Simulation summary

| crystal | space group | system | functional | remark | net magnetic moment [μB/atom] |
|---|---|---|---|---|---|
| Co5Ti | #216 | on the lattice of HfCo5 | optB86b-vdW | doubtful | 1.09 |
| Al5Mn2Mo | #139 | - | optB86b-vdW | - | 0.49 |
| Ca2CoPt3 | C2/m | - | DFT (LDA) | - | 0.00 |
| Ga2NiCo2RhFe2 | #115 | - | HISS | - | 1.38 |
| Cu3BaO4 | #65 | - | OFR2 | doubtful | 0.12 |
| ZnCrO2 | #166 | on the lattice of MoZnO2 | mBEEF | - | 0.61 |
| FeBSi | #12 | - | DFT-PBEsol | - | 0.18 |
| Ru5Fe2Si | #55 | - | DFT-HSE06 | not the ground state | 0.71 |